{"compound": "rhombohedral Au₂Li₇N₃", "space_group": "R3̄m", "method": "DFT (PBE)", "remark": "without LO-TO splitting", "highest-frequency Γ mode without LO–TO splitting [1/cm]": 745}
{"compound": "cubic Ga₂PdLi", "space_group": "Fm3̄m", "system": "at 15 GPa", "method": "DFT-LDA", "remark": "without LO-TO splitting", "highest-frequency Γ mode without LO–TO splitting [1/cm]": 427}